First-principles data

- Ca2LaCu (space group P4mm): hybrid DFT (HSE06) DOS near E<sub>F</sub> (about ±0.2 eV) 1.056 states/eV per atom, mean Fermi velocity ⟨v<sub>F</sub>⟩ 2.210 10⁵ m/s
- Ga<sub>2</sub>PdPtSr (space group I-4m2): hybrid DFT (HSE06) DOS near E<sub>F</sub> (about ±0.2 eV) 0.393 states/eV per atom
- BSe (space group P63/mmc): vdW-DF3-opt2 DOS near E<sub>F</sub> (about ±0.2 eV) 0.192 states/eV per atom, mean Fermi velocity ⟨v<sub>F</sub>⟩ 10.44 10⁵ m/s
- GaPtTi (space group P6<sub>3</sub>/mmc): r2SCAN+SOC DOS near E<sub>F</sub> (about ±0.2 eV) 0.564 states/eV per atom
- Cu<sub>4</sub>In<sub>2</sub>La (space group I4/mmm): AM05 DOS near E<sub>F</sub> (about ±0.2 eV) 0.358 states/eV per atom
- Ge<sub>2</sub>ScY (space group Amm2): DFT (PBEsol) DOS near E<sub>F</sub> (about ±0.2 eV) 0.510 states/eV per atom, mean Fermi velocity ⟨v<sub>F</sub>⟩ 4.458 10⁵ m/s, Hill shear modulus 59.02 GPa, polycrystalline Young's modulus (Hill) 145.8 GPa, ν (Hill average) 0.235, longitudinal wave velocity of the polycrystalline aggregate 5.474 km s⁻¹
- AlNbPd<sub>2</sub> (space group P4/mmm), at 4 GPa: DFT-LDA DOS near E<sub>F</sub> (about ±0.2 eV) 0.582 states/eV per atom, mean Fermi velocity ⟨v<sub>F</sub>⟩ 4.765 10⁵ m/s
- AlLa<sub>3</sub>Y<sub>2</sub> (space group P4/mmm): mBEEF DOS near E<sub>F</sub> (about ±0.2 eV) 1.264 states/eV per atom
- Co<sub>8</sub>Mo (space group I4/mmm): DFT (r2SCAN) DOS near E<sub>F</sub> (about ±0.2 eV) 0.989 states/eV per atom, spin polarisation near the Fermi level -16.69 %, largest on-site spin moment 1.812 μ_B
- AlMoN<sub>2</sub>Ti<sub>2</sub> (space group Imm2), at 8 GPa: HISS (remark: doubtful: the cell may not be fully relaxed) DOS near E<sub>F</sub> (about ±0.2 eV) 0.460 states/eV per atom
- BaCuSn (space group P4/nmm), lattice parameters set to CaCuSn values: DFT (PBEsol) (remark: doubtful) DOS near E<sub>F</sub> (about ±0.2 eV) 0.489 states/eV per atom
- MoRh (space group P4/mmm): r2SCAN+SOC DOS near E<sub>F</sub> (about ±0.2 eV) 0.489 states/eV per atom
- NbSi<sub>4</sub>V<sub>4</sub> (space group I4/m): DFT-LDA DOS near E<sub>F</sub> (about ±0.2 eV) 0.886 states/eV per atom
- Al<sub>4</sub>Sr (space group I4/mmm): TPSS (remark: doubtful) DOS near E<sub>F</sub> (about ±0.2 eV) 0.236 states/eV per atom
- SrIn4 (space group I4/mmm): DFT (r2SCAN) DOS near E<sub>F</sub> (about ±0.2 eV) 0.228 states/eV per atom, orientationally averaged unscreened plasma frequency 4.244 eV, bare in-plane plasma frequency ω<sub>p</sub>,ab 4.868 eV, ħω_p,c 2.578 eV, orientation-averaged ρλ product 28.36 10⁻¹⁶ Ω m², in-plane ρ<sub>0</sub> × λ (⊥ c) 22.21 10⁻¹⁶ Ω m²
- hexagonal B<sub>2</sub>V: HSE12s DOS near E<sub>F</sub> (about ±0.2 eV) 0.301 states/eV per atom, mean Fermi velocity ⟨v<sub>F</sub>⟩ 6.171 10⁵ m/s